{"formula": "CdNaPSe₄", "sg": "I4̄", "case": "on the lattice of NaCdPS4", "xc": "DSH", "calculated minimum direct band gap [eV]": 3.633}
{"formula": "F₂OSe₂Sr₂Zn₂", "sg": "I4/mmm", "xc": "TASK", "calculated minimum direct band gap [eV]": 3.660}
{"formula": "O₆SnTiZn₂", "sg": "R3", "case": "on the lattice of Zn2TiGeO6", "xc": "WC", "calculated minimum direct band gap [eV]": 3.166}
{"formula": "layered CoLiO₂", "sg": "R3̄m", "case": "+3.6% uniaxial strain along [1-100]", "xc": "r²SCAN", "calculated minimum direct band gap [eV]": 1.864}
{"formula": "In₂MgSe₄", "sg": "R3̄m", "xc": "HSE06+D3(BJ)", "calculated minimum direct band gap [eV]": 1.337}
{"formula": "O₆Sc₂SrTi", "sg": "P3̄m1", "case": "on the lattice of SrSc2HfO6", "xc": "HSE06", "calculated minimum direct band gap [eV]": 3.433}
{"formula": "Ca₆Se₈Zr", "sg": "Fm3̄m", "case": "-0.75% biaxial strain in the (001) plane", "xc": "HSE06", "calculated minimum direct band gap [eV]": 2.542, "E_strain [meV per atom]": 1.063, "mean in-plane stress (negative in compression) [GPa]": -0.845}
{"formula": "Na₆OTe₂", "sg": "Fm3̄m", "xc": "evGW0@PBEsol", "calculated minimum direct band gap [eV]": 1.830}
{"formula": "O₂Ti", "sg": "I4/m", "case": "on the lattice of GeO2", "xc": "HSE06", "calculated minimum direct band gap [eV]": 4.602, "observed": "unstrained O2Ti (anatase, I41/amd): smallest direct gap 3.5 eV"}
{"formula": "Al₂InLi₃Se₆", "sg": "I4̄", "xc": "DD-r2SCANH", "calculated minimum direct band gap [eV]": 4.056}
{"formula": "As₂Se₃", "sg": "C2/m", "case": "-1.5% uniaxial strain along [010], other dimensions held", "xc": "HSE06+D3(BJ)", "calculated minimum direct band gap [eV]": 1.063, "observed": "unstrained As2Se3 (phase not stated): smallest direct gap 2.0 eV (single crystal, 300 K, optical absorption)"}
{"formula": "WAlO4", "sg": "C2/m", "xc": "MVS", "calculated minimum direct band gap [eV]": 1.776}
{"formula": "BaCaS₂", "sg": "R3̄m", "xc": "r2SCANh", "calculated minimum direct band gap [eV]": 3.556}
{"formula": "Cd₄SeTe₄Zn", "sg": "R3m", "xc": "mTASK", "calculated minimum direct band gap [eV]": 1.782}
{"formula": "CsKAg2Te2", "sg": "P-3m1", "xc": "DD-r2SCANH", "calculated minimum direct band gap [eV]": 1.347}
{"formula": "F₅P", "sg": "P6₃/mmc", "case": "at 1 GPa", "xc": "r²SCAN", "calculated minimum direct band gap [eV]": 8.688}